Formula; Symmetry; Case; Theory; Result
orthorhombic Fe₂PtNi; Pmmm; -; LDA; "density of states within about 0.2 eV of the Fermi energy 0.707 states/eV per atom; ⟨vF⟩ 3.692 10⁵ m/s; spin polarisation near the Fermi level -30.83 %; maximum site-projected spin moment 2.577 Bohr magnetons"
cubic Mn₃AlSi; Pm3̄m; at 10 gigapascals; r2SCAN; "density of states within about 0.2 eV of the Fermi energy 0.469 states/eV per atom; spin polarisation near the Fermi level -44.40 %; maximum site-projected spin moment 3.290 Bohr magnetons"